Computed values

## tetragonal SrAg2Si2 (I4/mmm), point defect Si_i⁰, 25-atom cell, from the pure elements
RPBE+D3 results
remark: doubtful: it includes the strain energy of another functional's geometry
formation energy: 2.8 eV

## rhombohedral InGa2AlSe6 (R3), point defect Va_Ga⁰ (site 1 of 2), 30-atom cell, from the pure elements
PBE+D3 results
remark: doubtful: it includes the strain energy of another functional's geometry
formation energy: 3.0 eV